When the (0001) facet of hcp titanium (20.9 Å film) is calculated with LDA (VWN) (remark: doubtful: it includes the strain energy of another functional's geometry), the surface energy is 2.17 J/m2. Measurements on Ti (P63/mmc) find a mean surface energy of 1.7 J/m². When the (010) facet of AuCuSn8 [C222, #21] (5.9 Å film) is calculated with RPBE, the surface energy is 0.25 J/m2. When the (10-10) surface of wurtzite ZnO [P63mc] (11.2 Å film) is calculated with SevenNet-0 (machine-learned potential), the surface energy is 0.83 J/m2. When the (110) facet of indium monophosphide (12.6 Å film) is calculated with PET-MAD-S 1.6 (machine-learned potential), the surface energy is 0.72 J/m2. In experiments on the (110) surface of InP (F-43m), the surface energy is 0.86 J/m² (single crystal, (110) face, indentation bend fracture). When the (11-20) surface of CuPt-ordered Ga2PAs [R3m] (7.8 Å film) is calculated with WC, the surface energy is 0.74 J/m2. We ran DFT (PBE) on the (100) facet of HfSnO4 [P-421m, #113] (7.3 Å film) and found that its surface energy is 1.18 J/m2. We ran PBE+D2 on the (100) facet of ferroelectric sodium nitrite (7.1 Å film) (remark: doubtful: it includes the strain energy of another functional's geometry) and found that its surface energy is 0.31 J/m2. We ran DFT (PBEsol) on the (110) facet of B2 iron rhodium [Pm-3m, #221] (12.8 Å film) (remark: doubtful: it includes the strain energy of another functional's geometry) and found that its surface energy is 2.24 J/m2. We ran DFT-LDA on the (001) facet of bismuth selenide chloride [Pnma, #62] (11.7 Å film) (remark: doubtful: it includes the strain energy of another functional's geometry) and found that its surface energy is 0.13 J/m2. When the (110) facet of CsCl-type LiHg [Pm-3m, #221] (9.2 Å film) is calculated with WC (remark: doubtful: it includes the strain energy of another functional's geometry), the surface energy is 0.65 J/m2. We ran DFT (PBEsol) on the (110) facet of Pd2GeSi [P4/mmm, #123] (8.6 Å film) (remark: doubtful: it includes the strain energy of another functional's geometry) and found that its surface energy is 0.78 J/m2. When the (100) surface of Hf2Al3 [Fdd2] (7.1 Å film) is calculated with r2SCAN meta-GGA, the surface energy is 1.93 J/m2.